DFT results

compound; symmetry; system; method; minimum direct G0W0 band gap (r2SCAN starting point) [eV]; difference between the direct and fundamental band gaps (G0W0 from r2SCAN) [eV]
titanium(IV) pyrophosphate; #7; start: r²SCAN; G0W0 from r²SCAN; 6.49; 0.02
zircon-type ZrSiO4; -; start: r²SCAN; G0W0 from r²SCAN; 7.59; 0.28